First-principles data

An interstitial silicon atom in 3R-MoS₂ was studied in DD-RSH-CAM, where its distance between Si and its nearest neighbor S in the 0 charge state equals 2.17 angstrom.